{"formula": "(110)-oriented Ta3MoCo2 surface", "sg": "Fmm2", "case": "6.4 Å slab", "xc": "SevenNet-l3i5 (machine-learned potential)", "surface energy [J/m²]": 2.33}
{"formula": "MnVO4", "sg": "P21/c", "case": "(001) surface, 4.9 Å film", "xc": "PBE", "surface energy [J/m²]": 0.64}
{"formula": "(110)-oriented Al2MnCu surface", "sg": "P4/mmm", "case": "8.0 Å slab", "xc": "PBE", "surface energy [J/m²]": 1.50}
{"formula": "(010)-oriented Ga2AlAs3 surface", "sg": "Imm2", "case": "6.0 Å slab", "xc": "r²SCAN+D4", "remark": "doubtful: it includes the strain energy of another functional's geometry", "surface energy [J/m²]": 0.87}